In experiments on unstrained GaN (hexagonal, P63mc), the hole mass is 0.6 m_e (298 K). We ran PBEsol on β-gallium nitride (uniaxial [110] strain of -0.8%) and found that its hole eff. mass (directional harmonic avg.) is 0.390 m₀, its elastic strain energy is 0.640 meV/atom and its uniaxial stress (+ tensile, − compressive) is -2.259 GPa. When WO3 in P-421m (-1.6% uniaxial strain along [001]) is calculated with SOGGA11 (remark: doubtful), the hole eff. mass (directional harmonic avg.) is 1.799 m₀. When La$_{2}$TaNbO$_{8}$ in C2, monoclinic ((100)-plane biaxial strain: -0.8%) is calculated with PBEsol (remark: doubtful), the hole eff. mass (directional harmonic avg.) is 2.254 m₀. We ran PBEsol on LiAlHf$_{2}$O$_{6}$ in Pmm2, orthorhombic (at the lattice parameters of LiAlTi$_{2}$O$_{6}$) and found that its hole eff. mass (directional harmonic avg.) is 3.113 m₀. When C$_{12}$H$_{10}$I$_{2}$ZnN$_{2}$O$_{4}$ in P-1, triclinic is calculated with rVV10 (remark: doubtful: the cell isn't fully relaxed), the hole eff. mass (directional harmonic avg.) is 0.729 m₀, the polycrystalline shear modulus in the Voigt-Reuss-Hill approximation is 6.13 GPa, the modulus of elasticity (Hill average) is 16.04 GPa and the Hill-averaged Poisson ratio is 0.309. We ran rVV10 on C$_{2}$MgN$_{2}$Se$_{2}$ in P2$_{1}$/c, monoclinic (1.5 GPa) and found that its hole eff. mass (directional harmonic avg.) is 0.821 m₀. When Mg4Sn3GeAs8 in P1 is calculated with LDA, the hole eff. mass (directional harmonic avg.) is 0.152 m₀. We ran PBEsol on SrTiO$_{3}$ (strontium titanate) in I4/m, tetragonal ((001)-plane biaxial strain: -2%) and found that its hole eff. mass (directional harmonic avg.) is 2.151 m₀, its elastic strain energy is 4.338 meV/atom and its mean biaxial stress (tension positive) is -2.474 GPa. When YOBr (yttrium oxybromide) in P4/nmm, tetragonal (at the lattice parameters of SbOBr) is calculated with LDA, the hole eff. mass (directional harmonic avg.) is 0.781 m₀. When Rb$_{2}$LiScH$_{6}$ in Fm-3m, cubic is calculated with PBEsol (remark: doubtful), the hole eff. mass (directional harmonic avg.) is 1.844 m₀. When C16H16N2S4 in P-1 is calculated with HSE06+D3 (remark: doubtful), the hole eff. mass (directional harmonic avg.) is 6.543 m₀. When Cu$_{3}$AuS$_{2}$ in R32, rhombohedral is calculated with r2SCAN, the hole eff. mass (directional harmonic avg.) is 1.379 m₀. We ran r2SCAN on ordered Ga$_{0.8}$Al$_{0.2}$P in R3m, rhombohedral and found that its hole eff. mass (directional harmonic avg.) is 0.252 m₀. We ran LDA on ilmenite-type zinc metagermanate (shear strain of +1.5% between the [1-100] and [0001] directions) (remark: doubtful) and found that its hole eff. mass (directional harmonic avg.) is 2.362 m₀. We ran MVS on Sn$_{2}$Sb$_{2}$Te$_{5}$ in P-3m1, trigonal and found that its hole eff. mass (directional harmonic avg.) is 0.120 m₀. We ran r2SCAN on MgCd$_{2}$HgS$_{4}$ in I-42m, tetragonal (uniaxial [100] strain of -0.8%) and found that its hole eff. mass (directional harmonic avg.) is 0.417 m₀, its median optical transition energy is 6.100 eV, its elastic strain energy is 0.156 meV/atom and its uniaxial stress (+ tensile, − compressive) is -0.206 GPa. When LaInSe$_{3}$ in R3m, rhombohedral is calculated with SG4, the hole eff. mass (directional harmonic avg.) is 0.746 m₀. When V$_{2}$MoO$_{8}$ in Cmm2, orthorhombic (uniaxial [100] strain of +1.5%) is calculated with GLLB-SC, the hole eff. mass (directional harmonic avg.) is 2.044 m₀. We ran HLE17 on Hf$_{3}$S$_{5}$Se in Cm, monoclinic and found that its hole eff. mass (directional harmonic avg.) is 0.409 m₀. When InGaZnO$_{4}$ (IGZO) in R3m, rhombohedral ((10-10)-plane biaxial strain: +1%) is calculated with mBJ (remark: doubtful), the hole eff. mass (directional harmonic avg.) is 1.755 m₀. We ran AM05 on cubic strontium stannate in Pm-3m, cubic ((111) plane strained biaxially by +3%, remaining dimensions unchanged) and found that its hole eff. mass (directional harmonic avg.) is 1.135 m₀, its elastic strain energy is 24.27 meV/atom and its mean biaxial stress (tension positive) is 9.333 GPa. When a two-dimensional structure of C$_{3}$NH$_{5}$Br is calculated with rVV10 (remark: doubtful), the hole eff. mass (directional harmonic avg.) is 4.699 m₀. When Ag3NbS3Te in R3m is calculated with PBEsol, the hole eff. mass (directional harmonic avg.) is 0.605 m₀. When C10Br8 in P21/c is calculated with vdW-DF3-opt2, the hole eff. mass (directional harmonic avg.) is 1.596 m₀.